the F-43m phase of InP with Hg-for-In substitution at 6.25% of the In positions (doping level 1.2×10²¹ cm⁻³) (periodic array of neutral dopants, at the undoped r2SCAN+rVV10 lattice, no spin-orbit coupling) was studied in TASK on r2SCAN geometries (remark: not checked against measurements), where its band velocity at the Fermi surface normalized to the undoped band's (corrected for the dopant array's band folding) equals 1.01, its spectral weight of the band crossing E_F after unfolding equals 76 %, its Hg contribution to the band at the Fermi level equals 8.0 % and its percentage contribution of the replaced atom to the undoped band at the Fermi level equals 1.6 %.